crystal; symmetry; system; theory; remark; net spin moment [μB/atom]
V₂NbTaO₆; R3; in the ferromagnetic phase; PBEsol; -; 0.4
MnCsSb; P4/nmm; -; r2SCAN+rVV10; -; 0.0
SnMn₃; Fm-3m; uniaxial [001] strain of -4.5%, laterally clamped; HSE06; not the ground state; 3.0
uranium nitride bromide (UNBr); P4/nmm; -; rVV10; -; 0.7
Ru₃Nb₂Mn₃; Cmmm; with the lattice vectors of Nb₂V₃Ru₃; r2SCAN; -; 1.4
PtVSSe₃; P3m1; with the lattice vectors of TaPtSSe₃; PBEsol; -; 0.2
Mn2Pd3Al; P4mm; spins alternating (110) planes; PBEsol; -; 0.0
Fe₂TiScC; P4/mmm; with the lattice vectors of ScMnFe₂C; r2SCAN; -; 0.8
Li2PbMnCl6; P-1; spins 120° spiral; r2SCAN; -; 0.0
bismuth nickelate (BiNiO₃); R3m; -; LDA; -; 0.0
Co7Pd2; P-62m; -; PBEsol+SOC; -; 1.4
NiPtCo₃Fe₅; P4mm; under uniaxial strain of -0.5% in the [110] direction; PBEsol; -; 1.9
Ta3TiMn8Ga4; Pm-3m; -; PBEsol; -; 0.6
Cr2GeN; P63/mmc; -; HSE06; -; 1.5
Co3Pt; P-6m2; -; PBEsol; -; 1.3
CuGdF₆; R-3m; with the lattice vectors of LaCuF₆; MS-PBEl; -; 1.1
NiPdMn₂Sb₂; R3m; biaxially strained by -1% in the (0001) plane; r2SCAN; -; 1.4
RuCaO₄; I4₁/amd; biaxially strained by -2% in the (001) plane; PBEsol; -; 0.0
RuMgO₄; I4₁/amd; -; HSE06; -; 0.0
Hf2NbFe4Ge4; Immm; spins ferromagnetic; BEEF-vdW; -; 0.6
CuAg₃Co₃Ni; P-4m2; -; LDA; -; 0.7
VMo₃S₈; P-6m2; biaxially strained by -1.5% in the (0001) plane; rev-vdW-DF2; -; 0.0
Cu₄MoTi₅; P4/mmm; -; HSE06; -; 0.4
Co₇Mn; Fm-3m; under 9 GPa; OFR2; -; 1.6